Simulation summary

r2SCAN predicts that Ge5 N6 O3 Re1 in P1 (large pair separation) has a total magnetic moment per cell of 2 Bohr magnetons, a highest spin moment of any atom of 0.446 Bohr magnetons and a binding energy Eb of the defect pair (negative for attraction) of -0.083 eV.
HSE06 predicts that P substituting for Te (site 2 of 2) in Ba4SeTe3 in Pmmm (1 in 12) has a total magnetic moment per cell of 1 Bohr magnetons and a highest spin moment of any atom of 0.308 Bohr magnetons.
rSCAN predicts that Ta substituting for Bi in rhombohedral BiAlO3 in R3c (1 in 8) has a total magnetic moment per cell of 2 Bohr magnetons and a highest spin moment of any atom of 1.241 Bohr magnetons.
PBEsol gives gallium incorporated on the zinc sublattice (site 1 of 2) in Cd1 S3 Zn2 in R3m (substituted fraction x = 1/8) (remark: doubtful) a total magnetic moment per cell of 0.176 Bohr magnetons and a highest spin moment of any atom of 0.036 Bohr magnetons.
PBEsol predicts that manganese incorporated on the rhenium sublattice in Br6 K1 Re1 in R-3 (substituted fraction x = 1/4) (remark: doubtful) has a total magnetic moment per cell of 8.002 Bohr magnetons and a highest spin moment of any atom of 2.947 Bohr magnetons.
r2SCAN+rVV10 gives neutral antisite copper on the sulfur sublattice in Cs1 Cu3 S2 in P-3m1 (36 atoms/cell) a total magnetic moment per cell of 1 Bohr magnetons and a highest spin moment of any atom of 0.146 Bohr magnetons.
r2SCAN predicts that a neutral magnesium vacancy (site 2 of 2) in Mg2 Mn1 O6 Pb1 in R3 (40 atoms/cell) has a total magnetic moment per cell of 10 Bohr magnetons and a highest spin moment of any atom of 2.576 Bohr magnetons.
HSE06+D3(BJ) predicts that Br substituting for Se (site 3 of 4) in W3MoS2Se4Te2 in P3m1 (1 in 12) (remark: doubtful) has a total magnetic moment per cell of 1 Bohr magnetons.
r2SCAN predicts that rhenium incorporated on the zirconium sublattice in c-Zr3N4 (substituted fraction x = 1/12) has a total magnetic moment per cell of 1 Bohr magnetons and a highest spin moment of any atom of 0.425 Bohr magnetons.
r2SCAN gives lead incorporated on the scandium sublattice in a sheet of P1 S4 Sc1 (substituted fraction x = 1/6) a total magnetic moment per cell of 1 Bohr magnetons and a highest spin moment of any atom of 0.128 Bohr magnetons.
r2SCAN predicts that cobalt incorporated on the lead sublattice in alpha-PbO2 in Pbcn (substituted fraction x = 1/8) (remark: doubtful) has a total magnetic moment per cell of 4.969 Bohr magnetons and a highest spin moment of any atom of 3.120 Bohr magnetons.
LDA predicts that copper incorporated on the cobalt sublattice (site 2 of 2) in Al4 Co3 Ni1 in P4/mmm (substituted fraction x = 1/12) (remark: doubtful) has a total magnetic moment per cell of 0.002 Bohr magnetons.